First-principles data

- ordered Si₀.₅Ge₀.₅ (11-20) surface in R3m, film thickness: 13.9 Å, termination: H: DFT-PBE surface energy relative to the bulk and H2 molecules 0.240 J/m²
- diamond cubic Si (111) surface in Fd-3m, film thickness: 6.3 Å, termination: H: PET-OMat-S (machine-learned potential) surface energy relative to the bulk and H2 molecules 0.060 J/m²